{"formula": "LuBi3O6", "sg": "R3, rhombohedral", "xc": "r²SCAN", "bulk modulus K [GPa]": 67}
{"formula": "Li2MgHfNb2W3O18", "sg": "P1, triclinic", "xc": "r²SCAN", "bulk modulus K [GPa]": 105}
{"formula": "AcTe2S", "sg": "Cmcm, orthorhombic", "xc": "r2SCAN+rVV10", "bulk modulus K [GPa]": 47}
{"formula": "Ta4Co25", "sg": "I-43m", "xc": "r²SCAN", "bulk modulus K [GPa]": 212}